InGaZnO4 in the amorphous state, Ga atom (neighbours O at 1.85 and 1.89 Å; H at 1.55 Å; nearest metal Zn at 2.69 Å; 1.55 Å from the defect) at an O vacancy holding one H (charge 0; as H on metal; the missing O was bonded to 1 In, 1 Ga and 1 Zn; nearest metals Ga at 1.6 Å, In at 1.8 Å, Ga at 2.6 Å, Ga at 3.5 Å and Ga at 3.6 Å) by LAK on r2SCAN geometries (remark: a learned potential made the glass; the structure isn't a minimum in HSE06; this form is never the stable one in HSE06) -> atomic s spin population ρs in the PAW sphere 0.003 electrons, p-electron spin moment of the atom within its PAW sphere 0.119 electrons, d spin density integrated over the atom's PAW sphere 0.017 electrons